Computed values

When an InVSe₂(112̄0) slab (space group P6̄m2) (d_slab = 4.9 Å) is calculated with HISS (remark: doubtful), the electron affinity is 4.97 eV.